Computed values

excess oxygen atom in a-TaB2, in one cell, at the most stable site, with nearby atoms B 1.48, Ta 2.08, Ta 2.14, Ta 2.19 Å away by DFT-r2SCAN (remark: a learned potential made the glass) => lowest of the three O vibrational frequencies with host atoms fixed 404 cm^-1, ν2 of O (fixed host, ν1 ≤ ν2 ≤ ν3) 574 cm^-1, ν_max of the three O modes (host fixed) 655 cm^-1